DFT results

According to HISS, W_Ga near the a-Al2O3/a-InGaZnO4 interface (z = 2.4 Å into amorphous InGaZnO4, with z = 0 at interface 1) (remark: one site in one model; the glass itself may hold the carrier; the same calculation in HSE06 missed its lab check) has an ε(+3/+2) − E_VBM, a-InGaZnO4 of 3.12 eV.

At the TASK level, Sn on Ga's site with added H near the interface of amorphous SiO2 on amorphous InGaZnO4 (0.2 Å into the amorphous InGaZnO4 from interface 1) (remark: one site in one model; the glass itself may hold the carrier; the same calculation in HSE06 missed its lab check) shows an ε(+2/0) − E_VBM, a-InGaZnO4 of 2.38 eV.

At the DFT-r2SCAN level, near-interfacial V_O in an amorphous HfO2/InGaZnO4 bilayer, both layers amorphous (z = 2.4 Å into amorphous InGaZnO4, with z = 0 at interface 1) (remark: one site in one model; one charge is only metastable; the glass itself may hold the carrier; includes a wider rearrangement of the stack; the same calculation in HSE06 missed its lab check) shows an ε(+1/0) − E_VBM, a-InGaZnO4 of 1.53 eV.